Calculated properties

Formula  Symmetry  Method  Theoretical bandgap [eV]
Pb4S3  C2/m  hybrid DFT (HSE06)  0.00